Computed values

Task: estimate the PET-OMAD-S (machine-learned potential) result for La2Ir6Zn [P-3m1].
Answer: average volume per atom 18.2 Å^3/atom

Task: estimate the r2SCAN+rVV10 result for a (100) slab of TaNb3C2 [Pmn21] (t_film = 6.1 Å).
Answer: electronic density of states near the Fermi level (within about 0.2 eV) 0.718 states/eV per atom

Task: estimate the DFT-r2SCAN result for aluminum incorporated on the tin sublattice in ζ-Cu10Sn3 [P63/m] (on 1 of 6 sublattice sites).
Answer: lattice parameter a 7.226 Å, unit-cell parameter c 7.836 Å, average distance from the dopant site to its 13 nearest neighbors 2.686 Å and volumetric strain based on volume per atom -1.842 %

Q: What does HISS give for a thin (100)-oriented layer of Zn2InAl2 (film thickness ~10 Å, plane indexed on the ordered lattice, Sn replacing the outermost In atoms)?
A: The calculated VBM–CBM gap is 0.00 eV.

Q: What does r2SCAN+rVV10 give for the (001) surface of YNiAu [P21/c] (6.8 Å film)?
A: The electronic density of states near the Fermi level (within about 0.2 eV) is 0.614 states/eV per atom.

Task: estimate the DFT-PBEsol result for a (010) slab of CaCuBi [Pnma] (t_film = 11.5 Å).
Answer: average nearest-neighbour interatomic distance 2.798 Å, distance between the top and bottom atomic planes of the slab 9.651 Å and minimum interatomic distance 2.700 Å

Task: estimate the DFT-PBEsol result for YIr5 [P6/mmm].
Answer: average volume per atom 17.0 Å^3/atom

Task: estimate the DFT-HSE06 result for a neutral nickel vacancy defect in gersdorffite (nickel sulfarsenide) [P213] (pure-element reservoirs, 24-atom supercell) (remark: doubtful: it includes the strain energy of another functional's geometry).
Answer: E_form 1.81 eV